We ran LAK on r2SCAN geometries on Tl-substituted ZnO (P63mc, Zn-site dopant fraction 1.39%, dopant density 5.9×10²⁰ cm⁻³) (periodically doped with neutral impurities, r2SCAN cell parameters from before doping, excluding SOC) (remark: not checked against measurements; its carriers are neither clearly free nor bound) and found that its calculated Tl s in-gap level position (majority spin, mean) relative to the valence band maximum is 1.40 eV, its calculated onset of the majority-spin Tl s-derived gap state above the VBM is 1.19 eV, its calculated highest energy of the majority-spin Tl s-like gap state above the top of the valence band is 1.47 eV, its electron filling of the spin-majority Tl s-derived gap level is 92 % and its on-site Tl contribution to the majority-channel Tl s state in the forbidden gap is 31 %.